First-principles data

When a neutral vacancy on the S sublattice (VS) (site 6 of 7) in Hf3TiS7Se (Cm) (36-atom cell) is calculated with mTASK, the total spin magnetic moment of the cell is 2 μB and the max. atomic spin moment m_s is 0.830 μB.
We ran LDA+U on Gd substituting for Mo in 2H-MoS2 (P63/mmc) (1 in 8) (remark: doubtful) and found that its total spin magnetic moment of the cell is 9.048 μB and its max. atomic spin moment m_s is 6.977 μB.
When Hf incorporated on the U sublattice (HfU) in UMoB4 (Cmmm) (1 in 4) is calculated with PBEsol (remark: doubtful), the total spin magnetic moment of the cell is 0.000 μB.
When Cd substituting for Cu in Li5CuO4 (C2/m) (1 in 7) is calculated with PBEsol, the total spin magnetic moment of the cell is 1 μB and the max. atomic spin moment m_s is 0.171 μB.
When a neutral vacancy on the Cd sublattice (VCd) in CdZnO2 (I-42d) (32-atom cell) is calculated with PBEsol (remark: doubtful: the moment doesn't fit the electron count, so bands are partly filled on this k-mesh), the total spin magnetic moment of the cell is 1.778 μB and the max. atomic spin moment m_s is 0.281 μB.
We ran N12 on Ge incorporated on the Al sublattice (GeAl) (4-fold site) in Ca2Al2O5 (dicalcium aluminate) (Ima2) (1 in 8) and found that its total spin magnetic moment of the cell is 1 μB and its max. atomic spin moment m_s is 0.228 μB.
When the neutral P self-interstitial (P_i) in SrP4 (P21/c) (30-atom cell) is calculated with vdW-DF2 (remark: doubtful: the moment doesn't fit the electron count, so bands are partly filled on this k-mesh), the total spin magnetic moment of the cell is 0.618 μB and the max. atomic spin moment m_s is 0.091 μB.
When a neutral vacancy on the Cl sublattice (VCl) in La2CN3Cl (Cmmm) (28-atom cell) is calculated with r²SCAN+rVV10, the total spin magnetic moment of the cell is 1 μB and the max. atomic spin moment m_s is 0.026 μB.
When a neutral Al vacancy (site 4 of 5) in Al5PAs2Sb2 (R3m) (70-atom cell) is calculated with r2SCAN (remark: doubtful), the total spin magnetic moment of the cell is 1.003 μB.
We ran r²SCAN-L on Fe incorporated on the Zn sublattice (FeZn) (site 3 of 3) in MgZn6O7 (I-4m2) (16.7% Fe) (remark: doubtful: the moment doesn't fit the electron count, so bands are partly filled on this k-mesh) and found that its total spin magnetic moment of the cell is 4.198 μB and its max. atomic spin moment m_s is 3.606 μB.
We ran AM05+U on B incorporated on the C sublattice (BC) in HgCoC4N4S4 (I-4) (12.5% B) and found that its total spin magnetic moment of the cell is 7 μB and its max. atomic spin moment m_s is 2.898 μB.
When Sn incorporated on the Al sublattice (SnAl) in zinc-blende aluminum arsenide (F-43m) (6.25% Sn) is calculated with PBEsol (remark: doubtful: the moment doesn't fit the electron count, so bands are partly filled on this k-mesh), the total spin magnetic moment of the cell is 0.704 μB and the max. atomic spin moment m_s is 0.075 μB.
When Mn incorporated on the Cd sublattice (MnCd) (site 1 of 3) in Mg2Cd3Te5 (Cm) (1 in 9) is calculated with r2SCAN, the total spin magnetic moment of the cell is 5.001 μB and the max. atomic spin moment m_s is 4.394 μB.
When a neutral In vacancy (6-fold site) in Ba2In2O5 (Pmm2) (36-atom cell) is calculated with PBEsol (remark: doubtful: the moment doesn't fit the electron count, so bands are partly filled on this k-mesh), the total spin magnetic moment of the cell is 1.222 μB and the max. atomic spin moment m_s is 0.214 μB.
We ran r2SCAN on a neutral vacancy on the Bi sublattice (VBi) (next to 3 I, 2 S and 1 Te) in a sheet of Bi2STeI2 (36-atom cell) and found that its total spin magnetic moment of the cell is 1 μB and its max. atomic spin moment m_s is 0.344 μB.
We ran HSE06 on In incorporated on the Cd sublattice (InCd) in LiCdBO3 (lithium cadmium borate) (P-6) (1 in 6) (remark: doubtful) and found that its total spin magnetic moment of the cell is 0.000 μB and its max. atomic spin moment m_s is 0.000 μB.